1. Au5Mn2 [No. 12]: r2SCAN product of resistivity and electron mean free path along the least favourable axis 20.4 ×10⁻¹⁶ Ω m²
2. Sc4Mo2In3C3 [C2/c]: r2SCAN product of resistivity and electron mean free path along the least favourable axis 110 ×10⁻¹⁶ Ω m²